Calculated properties

When a neutral vacancy on the Mo sublattice (site 7 of 8) in Ta₃WMo₈ (No. 1) (pure-element reservoirs, 24-atom supercell) is calculated with HSE06 (remark: doubtful: it includes the strain energy of another functional's geometry), the E_form is 4.48 eV.
We ran HSE06 on the (110) surface of Pb4GeTe5 (I4) (14.2 Å film) and found that its calculated min. direct gap is 1.593 eV.
We ran PBEsol on a Zn atom occupying a Pt lattice site (5-fold site) in CaPt₂GaSi (No. 67) (site fraction 1/12) and found that its ΔE_sub is 1.53 eV.
When a neutral O vacancy (site 3 of 3) in GeAl2O4 (Ama2) (42-atom cell) is calculated with DD-r2SCANH, the calculated largest energy gap near the Fermi level is 5.150 eV and the calculated gap between the highest occupied and lowest unoccupied levels is 5.150 eV.
We ran MACE-MPA-0 (machine-learned potential) on an As atom occupying a Si lattice site (site 2 of 5) in GeSi₅ (No. 187) (site fraction 1/40) and found that its ΔE_sub is -0.03 eV.
When the (010) face of InTaO₃ (No. 12) (8.3-Å-thick slab) is calculated with HSE06, the E_vac − E_CBM is 2.64 eV.
We ran LDA on ordered Mg₀.₅Zn₀.₅Pd (No. 123) (remark: doubtful: it includes the strain energy of another functional's geometry) and found that its formation energy from the elements is -0.65 eV/atom.
We ran BLYP on Pt₄Si (No. 129) (remark: doubtful: it includes the strain energy of another functional's geometry) and found that its formation energy from the elements is -0.30 eV/atom.